First-principles data

Q: What does DFT (PBEsol) give for a (010) slab of orthorhombic Rb₂Pd₃Se₄ (space group Fddd) (8.3 Å thick film)?
A: The vacuum work function is 4.41 eV.